Computed values

r2SCAN meta-GGA run on Ga3Al5N7P (P3m1), Cd substituting for Al (site 1 of 5), 1 in 15 (remark: doubtful) finished: net spin moment of the cell = 0.120 μB, largest spin moment on one atom = 0.026 μB
r2SCAN meta-GGA run on monoclinic cobalt platinum germanide Co5Pt3Ge4 (No. 6) finished: density = 12.27 g/cm³, mean distance to the nearest neighbour = 2.447 Å, lattice constant a = 5.133 Å, lattice constant b = 3.900 Å, lattice constant c = 7.911 Å, β of the conventional cell = 90.36 °